| compound | space group | method | result |
|---|---|---|---|
| monoclinic ZnMoO4·H2O | C2/c | r2SCAN | hole mass (along [101]) 1.9 m_e; hole mass (along b) 3.6 m_e; hole mass (at 9° from [10−1]) 7.9 m_e |
| cubic Fe4MgY | F-43m | r2SCAN | field gradient Vzz (Y) 0.00 ×10²¹ V/m²; field gradient Vzz (Mg) 0.00 ×10²¹ V/m²; field gradient Vzz (Fe) -7.62 ×10²¹ V/m²; field gradient's asymmetry (Fe) 0.00 |
| orthorhombic Au5Pd6Ca | Immm | r2SCAN | plasma frequency 4.62 eV; rms Fermi velocity 7.12 ×10⁵ m/s; resistivity times mean free path 17.2 ×10⁻¹⁶ Ω m²; lowest plasma frequency 4.24 eV; highest plasma frequency 5.14 eV; resistivity times mean free path along best axis 14.1 ×10⁻¹⁶ Ω m² |
| cubic Rh2Sc | Fd-3m | r2SCAN | mean Bader basin volume (Sc) 11.1 Å³; mean Bader basin volume (Rh) 18.7 Å³ |
| orthorhombic Ag5Mg7Sr | Imm2 | r2SCAN | width of hyperbolic range 0.00 eV; mean interband ε2 from 800 to 2500 nm 43 |
| tetragonal Ni4MgLa2Sb3 | P-4m2 | r2SCAN | reflectance (450 nm) 39 %; reflectance (550 nm) 47 %; reflectance (633 nm) 45 %; reflectance (650 nm) 44 % |
| tetragonal GaNi5P | P4/mmm | HSE06 | calculated band gap 0.00 eV |
| orthorhombic Co5YP2 | Immm | r2SCAN | elastic constant (C11) 252 GPa; elastic constant (C12) 93.8 GPa; elastic constant (C13) 114 GPa; elastic constant (C22) 393 GPa; elastic constant (C23) 90.1 GPa; elastic constant (C33) 328 GPa |